Calculations on palladium on the platinum site in pyrite-type PtAs<sub>2</sub> (1 out of 8) with PBEsol yield a substitutional energy of 0.54 eV.